{"formula": "CuPdSn", "sg": "I4/mmm", "xc": "PBEsol", "Debye temperature (elastic) [K]": 260.9}
{"formula": "ordered Hf1.5Zr1.5Ru2Ir", "sg": "Pmma", "case": "2/2 superlattice", "xc": "PBEsol", "Debye temperature (elastic) [K]": 310.1}
{"formula": "ordered Zr0.5Ti0.5Nb2Cd", "sg": "P-4m2", "case": "1/1 superlattice", "xc": "SevenNet-l3i5 (machine-learned potential)", "Debye temperature (elastic) [K]": 217.2}
{"formula": "MgTaPtAu", "sg": "P4mm", "case": "1/1 superlattice", "xc": "MACE-MPA-0 (machine-learned potential)", "Debye temperature (elastic) [K]": 250.7}
{"formula": "SrLaRh", "sg": "Cmcm", "xc": "SevenNet-l3i5 (machine-learned potential)", "Debye temperature (elastic) [K]": 148.0}
{"formula": "Ru3AsP", "sg": "P3m1", "case": "1/1 superlattice", "xc": "PET-OMAD-S (machine-learned potential)", "Debye temperature (elastic) [K]": 347.3}
{"formula": "K2AlRhSeS3", "sg": "Cm", "case": "1/1 superlattice", "xc": "PET-OMAD-S+D3(BJ) (machine-learned potential)", "Debye temperature (elastic) [K]": 378.6}
{"formula": "FeCoNiPt", "sg": "Pmm2", "case": "1/1 superlattice", "xc": "EAM (force field)", "Debye temperature (elastic) [K]": 294.5}